Computed values

| Compound | Space group | Functional | Static permittivity | measured |
|---|---|---|---|---|
| hexagonal BaHfSi₃O₉ | P6̄c2, hexagonal | r2SCAN | 9 | - |
| LiNbO3-type MgSnO₃ | - | r2SCAN | 11 | MgSnO3 (phase not stated): static permittivity 33 (ceramic, 293 K, at 1 MHz) |
| rhombohedral SrFe₃(CO₃)₄ | R3, rhombohedral | r2SCAN+U and HSE06 | 10 | - |
| triclinic IrP₂O₇ | P1̄, triclinic | r2SCAN and HSE06 | 7 | - |
| rhombohedral Ga₃VO₇ | R3m, rhombohedral | r2SCAN | 10 | - |
| KMgAs | P4/nmm | r2SCAN and r2SCAN+rVV10 | 10 | - |
| tetragonal Sr₃AlHO₄ | I4/mcm, tetragonal | r2SCAN | 16 | - |
| orthorhombic SrSc₂O₄ | Cmcm, orthorhombic | r2SCAN | 21 | - |